Q: What does PBEsol ΔSCF on r²SCAN geometries give for Zn on Ga's site next to interstitial H in InGaZnO4 (P2/m) (Ga and Zn ordered in rows, charge 0, atom: Zn with 5 O at 1.94 to 2.17 Å, part of the defect) (remark: such values missed their lab check, which had only other elements)?
A: The binding-energy shift of the Zn 2p photoemission peak from its position in the defect-free material is 0.06 eV.

Task: estimate the rev-vdW-DF2//r²SCAN+rVV10 result for the etch step (*O)SiF3 + NH3(g) → *OH + SiF3(NH2)(g) (NH3 breaking the last Si-O back bond; once the site has reacted with 2 HF) on amorphous SiO2 with 4.1 OH per nm² (at the Si that starts bonded to F at 1.56, F at 1.57, F at 1.57 and O at 1.60 Å, whose 1.60 Å bond breaks, 1.45 nm² cell) (remark: not checked against measurements; one patch of a glass that a learned potential made; one site of one small amorphous model; the surface is metastable, as it has a lower form).
Answer: adsorption energy of the pre-reaction complex (negative if exothermic) -0.91 eV, reaction energy from separated reactants to separated products 0.45 eV, reaction energy before product desorption (relative to isolated reactants) -0.03 eV and energy required to desorb the volatile reaction product 0.49 eV